compound; symmetry; case; measured; functional; remark; result
L21 FeCo₂Ge; -; -; -; DFT-r2SCAN; doubtful; "average DOS within approximately ±0.2 eV of the Fermi level 0.154 states/eV per atom; spin polarisation in the vicinity of the Fermi level 92.91 %"
Be₅Au; F-43m; -; -; DFT-r2SCAN; -; average DOS within approximately ±0.2 eV of the Fermi level 0.146 states/eV per atom
HfTiGe₂; Pmma; -3.6% uniaxial strain along [001], other dimensions held; -; DFT-PBE; -; average DOS within approximately ±0.2 eV of the Fermi level 0.477 states/eV per atom
PdPtNi₂Si₄; Pm; +3% uniaxial strain along [010]; -; DFT-r2SCAN; -; "average DOS within approximately ±0.2 eV of the Fermi level 0.236 states/eV per atom; E_strained − E_unstrained 4.391 meV/atom; tension-positive uniaxial stress 3.651 GPa"
CuSiSb₂; P4/mmm; at 6 GPa; -; rSCAN; -; average DOS within approximately ±0.2 eV of the Fermi level 0.457 states/eV per atom
NbMoS4; P2/m; -; -; GFN1-xTB (tight binding); -; average DOS within approximately ±0.2 eV of the Fermi level 0.751 states/eV per atom
CaCuHfO₄; I4mm; -; -; DFT-PBEsol; doubtful; average DOS within approximately ±0.2 eV of the Fermi level 0.095 states/eV per atom
Ti₃NbB₄; Pm; -2.4% biaxial strain in the (010) plane; -; DFT-PBEsol; -; average DOS within approximately ±0.2 eV of the Fermi level 0.457 states/eV per atom
HgPSe2; R-3m; -; -; PW91; -; "average DOS within approximately ±0.2 eV of the Fermi level 0.500 states/eV per atom; mean Fermi speed 6.685 10⁵ m/s"
PdAu; R-3m; -; -; DFT (LDA); doubtful; average DOS within approximately ±0.2 eV of the Fermi level 0.644 states/eV per atom
NbN; Fm-3m; -; -; DFT-r2SCAN; -; "average DOS within approximately ±0.2 eV of the Fermi level 0.440 states/eV per atom; mean Fermi speed 8.753 10⁵ m/s"
TiN; -; -; shear modulus = 173 GPa (Brillouin scattering), Young's modulus = 440 GPa, C11 = 625 GPa (cubic), C12 = 165 GPa (cubic); DFT (LDA); -; "average DOS within approximately ±0.2 eV of the Fermi level 0.394 states/eV per atom; mean Fermi speed 7.445 10⁵ m/s; isotropic shear modulus μ (Hill approximation) 207.2 GPa; E_Hill 512.3 GPa; elastic constant C11 692.2 GPa; elastic constant C12 139.4 GPa"
CaAu2Cd; Fm-3m; on the lattice of CaPd2Cd; -; LDA (VWN); -; "average DOS within approximately ±0.2 eV of the Fermi level 0.365 states/eV per atom; mean Fermi speed 9.797 10⁵ m/s"
L12 TiPt3; Pm-3m; -; -; DFT-r2SCAN; doubtful; average DOS within approximately ±0.2 eV of the Fermi level 0.321 states/eV per atom
TiMo3N4; P2/m; +0.8% biaxial strain in the (001) plane; -; DFT-r2SCAN; -; "average DOS within approximately ±0.2 eV of the Fermi level 0.430 states/eV per atom; E_strained − E_unstrained 2.380 meV/atom; mean in-plane stress (negative in compression) 5.072 GPa"
PdPt3Ge2Si2; Pm; +1.2% biaxial strain in the (001) plane; -; DFT-PBE; -; "average DOS within approximately ±0.2 eV of the Fermi level 0.257 states/eV per atom; E_strained − E_unstrained 2.844 meV/atom; mean in-plane stress (negative in compression) 2.380 GPa"
NiAl₂; P2₁/m; -; -; revPBE; -; average DOS within approximately ±0.2 eV of the Fermi level 0.473 states/eV per atom
Fe2GaSb; P21; -; -; DFT-PBE; -; "average DOS within approximately ±0.2 eV of the Fermi level 0.970 states/eV per atom; spin polarisation in the vicinity of the Fermi level -50.34 %; largest on-site spin moment 1.835 Bohr magnetons"
PdNiGe₂; Pmn2₁; +1% uniaxial strain along [001], other dimensions held; -; DFT-PBE; -; "average DOS within approximately ±0.2 eV of the Fermi level 0.342 states/eV per atom; E_strained − E_unstrained 0.801 meV/atom; tension-positive uniaxial stress 1.599 GPa"
KAgPbN₂; P-4m2; -; -; DFT-PBEsol; -; average DOS within approximately ±0.2 eV of the Fermi level 1.004 states/eV per atom
TiSTe; -; nanosheet, +0.75% uniaxial strain in its plane, at right angles to a shortest lattice vector; -; rSCAN; -; average DOS within approximately ±0.2 eV of the Fermi level 0.253 states/eV per atom
Li2FeCl4; Cmmm; -; -; DFT-PBEsol; -; "average DOS within approximately ±0.2 eV of the Fermi level 0.588 states/eV per atom; spin polarisation in the vicinity of the Fermi level -100 %; largest on-site spin moment 3.431 Bohr magnetons"
alpha-Sc; -; -; -; DFT-r2SCAN; -; "average DOS within approximately ±0.2 eV of the Fermi level 1.935 states/eV per atom; mean Fermi speed 2.356 10⁵ m/s"
Mn₃Ir₂Al₃; P-6m2; +1% uniaxial strain along [0001]; -; DFT-PBE; -; "average DOS within approximately ±0.2 eV of the Fermi level 0.610 states/eV per atom; spin polarisation in the vicinity of the Fermi level -31.68 %; largest on-site spin moment 3.394 Bohr magnetons; E_strained − E_unstrained 0.944 meV/atom; tension-positive uniaxial stress 2.081 GPa"
Au3Bi3In2Sn; P3m1; +2% biaxial strain in the (0001) plane; -; DFT-PBE; -; "average DOS within approximately ±0.2 eV of the Fermi level 0.453 states/eV per atom; mean in-plane stress (negative in compression) 1.081 GPa"
TaAs; Fm-3m; -; -; SCAN; -; average DOS within approximately ±0.2 eV of the Fermi level 0.763 states/eV per atom
W₂C; P-31m; -2.25% biaxial strain in the (0001) plane; -; WC; -; average DOS within approximately ±0.2 eV of the Fermi level 0.606 states/eV per atom
TaWN₂; Imm2; +1.5% biaxial strain in the (001) plane; -; DFT-PBE; -; "average DOS within approximately ±0.2 eV of the Fermi level 0.367 states/eV per atom; mean Fermi speed 5.219 10⁵ m/s; E_strained − E_unstrained 10.98 meV/atom; mean in-plane stress (negative in compression) 10.85 GPa"
LiPbAlAs₂; Pmmm; -; -; SCAN; -; average DOS within approximately ±0.2 eV of the Fermi level 0.445 states/eV per atom
NbMoAs₄; Cm; -1.2% uniaxial strain along [010]; -; DFT-PBE; -; "average DOS within approximately ±0.2 eV of the Fermi level 0.463 states/eV per atom; E_strained − E_unstrained 1.297 meV/atom; tension-positive uniaxial stress -1.916 GPa"
Pt₃TeSe₅; P31m; -3% uniaxial strain along [11-20]; -; DFT (LDA); -; average DOS within approximately ±0.2 eV of the Fermi level 0.292 states/eV per atom
Zr₃WRu₂Si₃; Amm2; -; -; DFT-PBE; -; average DOS within approximately ±0.2 eV of the Fermi level 0.390 states/eV per atom